- PtS2 (platinum sulfide) (No. 166), interstitial H atom: r²SCAN+rVV10 with HSE06 band edges number of unpaired electrons (q = +1) 0.00, number of unpaired electrons (q = 0) 1, number of unpaired electrons (q = -1) 0.00
- Cu2InAlS4 (I-42m), Mg on Al's site: r²SCAN with HSE06 band edges number of unpaired electrons (q = 0) 1, number of unpaired electrons (q = -1) 0.00
- C14H10N6S4Zn (P21212), N vacancy, site 4c at 0.11 0.05 0.4: r²SCAN+rVV10 with HSE06 band edges (remark: further charges may be stable) number of unpaired electrons (q = +1) 0.00, number of unpaired electrons (q = 0) 1
- Li4UO5 (lithium uranium oxide) (No. 87), O self-interstitial: r²SCAN with HSE06 band edges number of unpaired electrons (q = +2) 0.00, number of unpaired electrons (q = +1) 1, number of unpaired electrons (q = 0) 0.00, number of unpaired electrons (q = -2) 0.00
- MgSnP2 (I-42d), interstitial P: r²SCAN with HSE06 band edges (remark: further charges may be stable) number of unpaired electrons (q = +3) 0.00, number of unpaired electrons (q = +1) 0.00, number of unpaired electrons (q = 0) 1, number of unpaired electrons (q = -1) 0.00
- CsCdP3O9 (No. 62), Cd on the Cs site: r²SCAN with HSE06 band edges number of unpaired electrons (q = +1) 0.00, number of unpaired electrons (q = 0) 1, number of unpaired electrons (q = -1) 0.00
- Ca2GeSiN4 (No. 82), Si-site vacancy: r²SCAN with HSE06 band edges number of unpaired electrons (q = +4) 0.00, number of unpaired electrons (q = +3) 1, number of unpaired electrons (q = +2) 0.00, number of unpaired electrons (q = +1) 1, number of unpaired electrons (q = 0) 0.00, number of unpaired electrons (q = -1) 1
- zircon-type YVO4, Cl dopant on an O site: r²SCAN with HSE06 band edges (remark: further charges may be stable) number of unpaired electrons (q = +1) 0.00, number of unpaired electrons (q = 0) 1
- wurtz-kesterite Ag2CdSnS4, Cd on the Sn site: r²SCAN+rVV10 with HSE06 band edges (remark: further charges may be stable) number of unpaired electrons (q = 0) 0.00, number of unpaired electrons (q = -1) 1, number of unpaired electrons (q = -2) 0.00
- BaW2TeO9 (P21), interstitial H: r²SCAN with HSE06 band edges number of unpaired electrons (q = +1) 0.00, number of unpaired electrons (q = 0) 1, number of unpaired electrons (q = -1) 0.00
- Cu3VTe3S (No. 160), interstitial H atom: r²SCAN with HSE06 band edges number of unpaired electrons (q = +1) 0.00, number of unpaired electrons (q = 0) 1, number of unpaired electrons (q = -1) 0.00
- BaCu2O2 (barium copper oxide) (No. 141), F dopant on an O site: r²SCAN with HSE06 band edges number of unpaired electrons (q = +1) 0.00, number of unpaired electrons (q = 0) 1, number of unpaired electrons (q = -1) 0.00
- MgZnSe2 (Pmn21), interstitial Se: r²SCAN+rVV10 with HSE06 band edges number of unpaired electrons (q = +1) 1, number of unpaired electrons (q = 0) 0.00, number of unpaired electrons (q = -1) 1
- orthorhombic As2O5, As-site vacancy, site 4a: 0.12 0.65 0.9: r²SCAN with HSE06 band edges (remark: further charges may be stable) number of unpaired electrons (q = +1) 0.00, number of unpaired electrons (q = 0) 1, number of unpaired electrons (q = -1) 0.00, number of unpaired electrons (q = -3) 0.00, number of unpaired electrons (q = -4) 1
- BaSiN2 (No. 64), Ce dopant on a Ba site: r²SCAN with HSE06 band edges number of unpaired electrons (q = +2) 0.00, number of unpaired electrons (q = +1) 1, number of unpaired electrons (q = 0) 2, number of unpaired electrons (q = -1) 3
- Ba2InNbO6 (barium indium niobium oxide) (No. 225), W dopant on a Nb site: r²SCAN with HSE06 band edges (remark: further charges may be stable) number of unpaired electrons (q = +1) 0.00, number of unpaired electrons (q = 0) 1, number of unpaired electrons (q = -1) 2